First-principles data

Crystal; Space group; Method; Mean distance from Cr to its 14 nearest neighbours [Å]
SnCr2Nb6; Imm2; r2SCAN meta-GGA; 2.957